When a pair made of interstitial F and a substitutional Pt dopant in diamond cubic Si (charge 0, spin 1/2, about Cs symmetry, nucleus: Si with 4 Si at 2.35 to 2.37 Å, 3.81 Å from the atom with the most spin, mean of 2 alike) is calculated with r2SCAN on HSE06 geometries (remark: sensitive to the k-mesh; the isotropic part lacks core polarization), the isotropic hyperfine interaction with the ²⁹Si nucleus is -28.5 MHz and the anisotropic ²⁹Si hyperfine constant b (A∥ = a + 2b) is -3.39 MHz.